First-principles data

Si(110), with one H on each top Si atom, band of the symmetric C-H stretch of CH3 bonded to Si (3 modes per cell) at the reacting site after the step Si-H* + SiMe3(NMe2) → Si-SiMe3* + HNMe2, 1.3 nm² cell; r2SCAN+rVV10 (remark: the product may have lower forms); harmonic vibrational frequency (intensity-weighted average): 3011 cm-1; ν_anh (Morse estimate): 2883 cm-1; harmonic frequency with H replaced by D: 2163 cm-1
α-cristobalite SiO2(101) with 4.9 single silanols per nm², band of the antisymmetric In-C stretch of CH3 bonded to In (one mode per cell) at the reacting site after the step O-H* + InMe3 → O-InMe2* + CH4, 1.6 nm² cell; r2SCAN+rVV10 (remark: such values missed their lab check in r2SCAN+rVV10; the product may have lower forms); harmonic frequency: 535 cm-1; harmonic frequency with H replaced by D: 492 cm-1